crystal, method, remark, GB energy [J/m^2], grain boundary excess volume per unit area [Å]
the Σ19 (532)[-111] symmetric tilt grain boundary in fcc Cu, r2SCAN, this method missed its lab check, 0.943, 0.24